Calculated properties

formula, space group, system, functional, result
La₂PdGe, P2₁/m, "neutral V_Pd, Pd-rich conditions", r²SCAN, formation energy E_f 1.82 eV
Bi₃NbO₈, P1̄, -, r²SCAN, theoretical energy gap 1.43 eV
BeZnSi₂P₄, I4̄, -, HSE, theoretical energy gap 1.95 eV
Mg₈InTe₆Se₃, P1, -, HSEsol, theoretical minimum direct energy gap 1.20 eV; theoretical band gap including spin-orbit coupling 0.90 eV; mass density 3.94 g/cc; energy relative to competing phases 72 meV per atom
(010)-oriented La₃GeTe₂ surface, Fddd, -, r2SCAN+rVV10, work function Φ 3.04 eV
Mg₄Hf₇N₁₂, C2, -, HSE, magnetization M 0.00 μB/atom
CsBa2Ac8Al7Ti2Ta2O34, P4/mmm, -, HSE, theoretical minimum direct energy gap 3.41 eV
Cs₂Ba₃Au₁₈, R3̄m, -, r2SCAN+rVV10, volume 24.2 Å^3/atom